Calculated properties

formula & case & theory & remark & result \\
\hline
amorphous SiO$_2$ surface with an OH density of 4.1 nm⁻² & reaction OH* + Si(nBu)(OH)3 → C4H11O3Si* + H2O (Si(nBu)(OH)3 = butyltrihydroxysilane), 1.45 nm² surface unit cell, gas-phase pressure of 10 Pa & transition-state theory on rev-vdW-DF2//r²SCAN+rVV10 & this method missed its lab check on sticking probabilities; one patch of a glass that a learned potential made; the adsorbed and transition states count from slightly different forms of the surface; the reference surface relaxed to a lower form; the slab has a lower form; with estimated vibrations & log10 of the net rate per site in s⁻¹ at 150 °C, for this reaction in the absence of competing ones -2.0; log10 of the net rate per site in s⁻¹ at 250 °C, for this reaction in the absence of competing ones -2.2; log10 of the net rate per site in s⁻¹ at 350 °C, for this reaction in the absence of competing ones -2.3; log10 of the net rate per site in s⁻¹ at 450 °C, for this reaction in the absence of competing ones -2.3 \\
bare molybdenum(110) & reaction [C5H4N]* + Ru(EtCp)2 → EtCp* + [C5H4N]Ru(EtCp)* (Ru(EtCp)2 = bis(ethylcyclopentadienyl)ruthenium) at a full inhibitor layer of pyridine (bound by pyridine → C5H4N* + ½ H2; 4.6 per nm²), less one molecule per cell,, 1.54 nm² surface unit cell, gas-phase pressure of 10 Pa & transition-state theory on rev-vdW-DF2//r²SCAN+rVV10 & not checked against measurements; from a constrained structure, not a true saddle; the final products' energy is unknown; with estimated vibrations & log10 of the net rate per site in s⁻¹ at 150 °C, for this reaction in the absence of competing ones -35.2; log10 of the net rate per site in s⁻¹ at 250 °C, for this reaction in the absence of competing ones -28.7; log10 of the net rate per site in s⁻¹ at 350 °C, for this reaction in the absence of competing ones -24.3 \\
amorphous Si$_3$N$_4$ with 4.3×10¹⁴ cm⁻² NH$_2$ and 4.3×10¹⁴ cm⁻² NH & reaction Ru(chd)(CO)3 → RuC9H8O3(NH2)* (in which the surface's Si-N bond parts, with what it took from the surface in brackets; Ru(chd)(CO)3 = tricarbonyl(1,3-cyclohexadiene)ruthenium) at a full inhibitor layer of acetic acid (bound by AcOH + NH2* → C2H3O2* + NH3; 4.3 per nm²), less one molecule per cell,, 1.16 nm² surface unit cell, gas-phase pressure of 10 Pa & transition-state theory on optB88-vdW//r²SCAN+rVV10 & not checked against measurements; its edge-sharing tetrahedra may be unusually reactive; one patch of a glass that a learned potential made; the product can fall back, so it assumes a further step that takes 1 s; the slab has a lower form; with estimated vibrations & log10 of the net rate per site in s⁻¹ at 150 °C, for this reaction in the absence of competing ones -10.0; log10 of the net rate per site in s⁻¹ at 250 °C, for this reaction in the absence of competing ones -8.8; log10 of the net rate per site in s⁻¹ at 350 °C, for this reaction in the absence of competing ones -8.9 \\
amorphous HfO$_2$ surface with an OH density of 6.7 nm⁻² & reaction HfCl4 → HfCl3* + Cl* at a full inhibitor layer of trimethoxy(propyl)silane (bound by Si(nPr)(OMe)3 + H* → SiC5H13O2* + CH4O; 2.5 per nm²), less one molecule per cell,, 1.19 nm² surface unit cell, gas-phase pressure of 10 Pa & transition-state theory on optB88-vdW//r²SCAN+rVV10 & not checked against measurements; from a constrained structure, not a true saddle; one patch of a glass that a learned potential made; the product can fall back, so it assumes a further step that takes 1 s; with estimated vibrations & log10 of the net rate per site in s⁻¹ at 150 °C, for this reaction in the absence of competing ones -6.1; log10 of the net rate per site in s⁻¹ at 250 °C, for this reaction in the absence of competing ones -4.8; log10 of the net rate per site in s⁻¹ at 350 °C, for this reaction in the absence of competing ones -4.0 \\
clean TiN(100) & reaction Ru(tmm)(CO)3 → Ru(tmm)(CO)2* + CO* (Ru(tmm)(CO)3 = tricarbonyl(trimethylenemethane)ruthenium) at a full inhibitor layer of trichloro(propyl)silane (bound by Si(nPr)Cl3 → SiC3H7Cl2* + Cl*; 1.7 per nm²), less one molecule per cell,, 1.78 nm² surface unit cell, gas-phase pressure of 10 Pa & transition-state theory on r²SCAN+rVV10 & not checked against measurements; a by-product's leaving isn't counted; from a constrained structure, not a true saddle; its electronic state is in doubt; the product can fall back, so it assumes a further step that takes 1 s; with estimated vibrations & log10 of the net rate per site in s⁻¹ at 150 °C, for this reaction in the absence of competing ones -4.0; log10 of the net rate per site in s⁻¹ at 250 °C, for this reaction in the absence of competing ones -5.5; log10 of the net rate per site in s⁻¹ at 350 °C, for this reaction in the absence of competing ones -6.7 \\
adsorbate-free Si(100) with p(2×2) dimer buckling & reaction PH2(tBu) → PH(tBu)* + H* (PH2(tBu) = (tert-butyl)phosphine), 1.18 nm² surface unit cell, gas-phase pressure of 10 Pa & transition-state theory on optB88-vdW//r²SCAN+rVV10 & r2SCAN+rVV10 missed its lab check on sticking probabilities; a by-product's leaving isn't counted; a lower path may exist; the product can fall back, so it assumes a further step that takes 1 s & log10 of the net rate per site in s⁻¹ at 150 °C, for this reaction in the absence of competing ones 4.4; log10 of the net rate per site in s⁻¹ at 250 °C, for this reaction in the absence of competing ones 4.1; log10 of the net rate per site in s⁻¹ at 350 °C, for this reaction in the absence of competing ones 3.2; log10 of the net rate per site in s⁻¹ at 450 °C, for this reaction in the absence of competing ones 1.1 \\
bare Cu(111) & reaction [C5H7O2]* + Hf(NEtMe)4 → NEtMe* + [C5H7O2]Hf(NEtMe)3* (Hf(NEtMe)4 = tetrakis(ethylmethylamido)hafnium) at a full inhibitor layer of acetylacetone (enol) (bound by Hacac → C5H7O2* + ½ H2; 2.7 per nm²), 1.48 nm² cell, gas at 10 Pa & transition-state theory on rev-vdW-DF2//r²SCAN+rVV10 & not checked against measurements; from a constrained structure, not a true saddle; the product can fall back, so it assumes a further step that takes 1 s; with estimated vibrations & log10 of the net rate per site in s⁻¹ at 150 °C, for this reaction in the absence of competing ones -12.8; log10 of the net rate per site in s⁻¹ at 250 °C, for this reaction in the absence of competing ones -13.6; log10 of the net rate per site in s⁻¹ at 350 °C, for this reaction in the absence of competing ones -14.0 \\
amorphous Al$_2$O$_3$ surface with an OH density of 7.2 nm⁻² & reaction O-H* + MoCl5 → O-MoCl4* + HCl at a full inhibitor layer of acetylacetone (enol) (bound by Hacac + OH* → C5H7O2* + H2O; 3.6 per nm²), 1.11 nm² surface unit cell, gas-phase pressure of 10 Pa & transition-state theory on r²SCAN+rVV10 & not checked against measurements; a surface atom is drawn up, over an unknown barrier; an unconfirmed saddle; one patch of a glass that a learned potential made; the adsorbed precursor is ionized, so this holds only at about one per cell; the slab has a lower form; with estimated vibrations & log10 of the net rate per site in s⁻¹ at 250 °C, for this reaction in the absence of competing ones -13.3; log10 of the net rate per site in s⁻¹ at 400 °C, for this reaction in the absence of competing ones -10.9; log10 of the net rate per site in s⁻¹ at 550 °C, for this reaction in the absence of competing ones -9.3 \\
bare tungsten(110) & reaction [C2H3O2]* + Hf(NO3)4 → NO3* + [C2H3O2]Hf(NO3)3* at a full inhibitor layer of acetic acid (bound by AcOH → C2H3O2* + ½ H2; 7.4 per nm²), 1.48 nm² surface unit cell, gas-phase pressure of 10 Pa & transition-state theory on r²SCAN+rVV10 & not checked against measurements; from a constrained structure, not a true saddle; the adsorbed precursor is ionized, so this holds only at about one per cell; the final products' energy is unknown; with estimated vibrations & log10 of the net rate per site in s⁻¹ at 150 °C, for this reaction in the absence of competing ones -42.0; log10 of the net rate per site in s⁻¹ at 250 °C, for this reaction in the absence of competing ones -34.5; log10 of the net rate per site in s⁻¹ at 350 °C, for this reaction in the absence of competing ones -29.4 \\
bare Ru(0001) & reaction [CH3O3S]* + Hf(NMe2)4 → NMe2* + [CH3O3S]Hf(NMe2)3* (Hf(NMe2)4 = tetrakis(dimethylamido)hafnium) at a full inhibitor layer of methanesulfonic acid (bound by MeSO3H → CH3SO3* + ½ H2; 5.7 per nm²), less one molecule per cell,, 1.57 nm² cell, gas at 10 Pa & transition-state theory on r²SCAN+rVV10 & not checked against measurements; a chelated product may be lower; with estimated vibrations & log10 of the net rate per site in s⁻¹ at 150 °C, for this reaction in the absence of competing ones -16.4; log10 of the net rate per site in s⁻¹ at 250 °C, for this reaction in the absence of competing ones -14.5; log10 of the net rate per site in s⁻¹ at 350 °C, for this reaction in the absence of competing ones -13.2 \\
amorphous Si$_2$N$_2$O substrate exposing 1.7 NH$_2$, 3.4 OH and 3.4 NH sites per square nanometer & reaction O-H* + Ru(tmm)(CO)3 → O-Ru(CO)3(tmm·H)* (Ru(tmm)(CO)3 = tricarbonyl(trimethylenemethane)ruthenium) at a full inhibitor layer of (dimethylamino)trimethylsilane (bound by SiMe3(NMe2) + H* → SiC3H9* + C2H7N; 2.5 per nm²), 1.18 nm² surface unit cell, gas-phase pressure of 10 Pa & transition-state theory on rev-vdW-DF2//r²SCAN+rVV10 & not checked against measurements; from a constrained structure, not a true saddle; its edge-sharing tetrahedra may be unusually reactive; one patch of a glass that a learned potential made; the final products' energy is unknown; the slab has a lower form; with estimated vibrations & log10 of the net rate per site in s⁻¹ at 150 °C, for this reaction in the absence of competing ones -44.0; log10 of the net rate per site in s⁻¹ at 250 °C, for this reaction in the absence of competing ones -35.7; log10 of the net rate per site in s⁻¹ at 350 °C, for this reaction in the absence of competing ones -30.1 \\
hydroxylated monoclinic ZrO2(-111), with 4.5 bridging OH per nm² & reaction [C4H10O3P]H* + Ru(EtCp)2 → [C4H10O3P]Ru(EtCp)* + EtCpH (Ru(EtCp)2 = bis(ethylcyclopentadienyl)ruthenium) at a full inhibitor layer of butylphosphonic acid (bound by BuPO3H2 + OH* → PC4H10O3* + H2O; 4.5 per nm²), 1.33 nm² cell, gas at 10 Pa & transition-state theory on r²SCAN+rVV10 & not checked against measurements; the reference layer relaxed to a lower form; with estimated vibrations & log10 of the net rate per site in s⁻¹ at 150 °C, for this reaction in the absence of competing ones -28.4; log10 of the net rate per site in s⁻¹ at 250 °C, for this reaction in the absence of competing ones -23.3; log10 of the net rate per site in s⁻¹ at 350 °C, for this reaction in the absence of competing ones -19.9 \\